r²SCAN gives Al2GeO5 (No. 9) a volume of 9.0 Å³ per atom.
r2SCAN+U gives Ba4Ni3CrP8O28 (No. 1) a shear modulus of 35 GPa and a Young's modulus of 88 GPa.